Simulation summary

PBEsol on HSE06 geometries predicts that a magnesium substitutional on hafnium paired with a silicon substitutional on hafnium (Mg_Hf–Si_Hf) in monoclinic HfO2 (charge -1, spin 1/2, about C1 symmetry, nucleus: Hf with 7 O at 2.03 to 2.33 Å, 3.51 Å from the atom with the most spin) (remark: this charge is never the stable one; the isotropic part lacks core polarization) has an isotropic hyperfine coupling constant of ¹⁷⁷Hf of -9.50 MHz and a dipolar ¹⁷⁷Hf hyperfine coupling constant T (A∥ = a_iso + 2T) of 0.69 MHz.

PBEsol on HSE06 geometries gives W on Hf's site in HfZrO4 in Pc (polar orthorhombic phase, Hf and Zr in alternate (001) planes, charge -2, spin 1, about C1 symmetry, nucleus: Hf with 7 O at 2.06 to 2.24 Å, 3.29 Å from the atom with the most spin) (remark: hardly checked against measurements for such a metal; this charge is never the stable one; the isotropic part lacks core polarization) an isotropic hyperfine coupling constant of ¹⁷⁷Hf of 4.43 MHz and a dipolar ¹⁷⁷Hf hyperfine coupling constant T (A∥ = a_iso + 2T) of 0.46 MHz.